DFT results

At the transition-state theory on r²SCAN+rVV10 (no better than guessing on published processes) level, the initial uptake of Mo(CO)6 after the inhibitor pivalic acid (100 Pa; a full layer wherever it stays) on bare Mo(110) as against amorphous SiO₂ with 4.1 × 10¹⁴ OH/cm² (p_precursor = 10 Pa) (remark: this method missed its lab check on sticking probabilities; first steps on ideal surfaces, not a film's selectivity; one patch of a glass that a learned potential made; the limits are for a further step that takes 1 s or no time; the slab has a lower form; this approach missed its lab check on selectivity; uptake on Mo(110) is rough) shows a lower limit of log10 of the uptake rate on Mo(110) over that on SiO2 (150 °C) of -9.3 and a upper limit of log10 of the uptake rate on Mo(110) over that on SiO2 (150 °C) of 3.5.